Calculated properties

GaAlNP [P3m1], +2.4% uniaxial strain along [11-20] by PBEsol (remark: without LO-TO splitting) => highest zone-center phonon 663 cm⁻¹
Pb2HfSnO6 [Pmm2] by MACE-MPA-0 (machine-learned potential) (remark: without LO-TO splitting) => highest zone-center phonon 709 cm⁻¹
Ni₄GeSi₃ [Pm, #6], (001)-plane biaxial strain: +2% by GFN1-xTB (tight binding) (remark: doubtful: it relaxed to a cell whose proportions differ from the given one's by over 8%) => energy relative to the unstrained cell 3.731 meV/atom, mean in-plane stress, positive in tension 2.255 GPa
manganese metal (Mn) [Fm3̄m, #225] by r²SCAN+rVV10 (remark: doubtful) => density of states within about 0.2 eV of the Fermi level 1.319 states/eV per atom, mean Fermi velocity 4.286 10⁵ m/s, shear modulus (Hill average) 138.8 GPa, Young's modulus (Hill average) 363.1 GPa, elastic constant C11 428.4 GPa, elastic constant C12 257.7 GPa; vs experiment: Mn (cubic): Young's modulus = 198 GPa; Mn (α, I-43m): shear modulus = 79.5 GPa
Ga₅AlN₆ (gallium aluminum nitride) [Cm, #8], +4.5% biaxial strain in (100), no Poisson relaxation by PBE => hole mass (harmonic mean over directions) 0.363 m_e, energy relative to the unstrained cell 55.69 meV/atom, mean in-plane stress, positive in tension 15.68 GPa
HgZnS₂ (mercury zinc sulfide) [P3m1, #156] by Stillinger-Weber (force field) => shear modulus (Hill average) 28.10 GPa, Young's modulus (Hill average) 76.08 GPa, elastic constant C11 130.3 GPa, elastic constant C12 67.36 GPa, elastic constant C13 63.92 GPa, elastic constant C33 130.1 GPa
selenium (Se) [Pbam, #55] by LDA => density of states within about 0.2 eV of the Fermi level 0.450 states/eV per atom, energy relative to the C2/m structure 0.64 meV/atom
InGaN2 [R-3m], on the lattice of InAlN2 by PBE (remark: doubtful) => static dielectric constant 37.5
Ba₂SrTi₃O₉ (barium strontium titanium oxide) [Pmm2, #25], +1% [100] uniaxial strain, lateral dimensions fixed by SevenNet-l3i5+D3(BJ) (machine-learned potential) => energy relative to the unstrained cell 1.073 meV/atom, uniaxial stress, positive in tension 2.675 GPa
Ga₃InSb₄ (gallium indium antimonide) [R3m, #160] by SCAN (remark: doubtful: it includes the strain energy of another functional's geometry) => formation energy -0.14 eV per atom
NaLi₂Te₃ (sodium lithium telluride) [P6̄2m, #189] by WC => density of states within about 0.4 eV of the Fermi level 0.340 states/eV per atom
LiInO2 [I41/amd], +2.4% biaxial strain in the (001) plane by SCAN => volume 11.0 Å³ per atom
SnGeO₃ [C2/c, #15] by PBE => formation energy -1.45 eV per atom
tungsten diselenide (WSe₂), ultrathin sheet by PBE (remark: without LO-TO splitting) => highest zone-center phonon 299 cm⁻¹
TiTa₂Nb₃N₆ (titanium tantalum niobium nitride) [P3m1, #156], (0001)-plane biaxial strain: -1.6% by PET-MAD-S 1.6 (machine-learned potential) => energy relative to the unstrained cell 11.35 meV/atom, mean in-plane stress, positive in tension -11.03 GPa
Ta3NbC4 [Pmm2] by PET-OMat-S (machine-learned potential) (remark: without LO-TO splitting) => highest zone-center phonon 663 cm⁻¹